NaYZnWO6 in #4 was studied in DFT (r2SCAN), where its magnetization M equals 0.00 μB/atom.

Within DFT (r2SCAN), Mo3N2 in Immm is found to have a mass per unit volume of 9.44 g/cm3, an energy relative to competing phases of 68 meV/atom, a cohesive energy Ec of 5.66 eV per atom and a N(EF) of 0.42 per eV per atom.

Ba3Au3Zn2 in #63 was studied in DFT-PBEsol, where its mass per unit volume equals 8.81 g/cm3, its energy relative to competing phases equals 16 meV/atom and its N(EF) equals 0.72 per eV per atom.

Sr3Ni2Al9 in #71 was studied in r2SCAN+rVV10, where its V/N equals 20.9 Å^3/atom.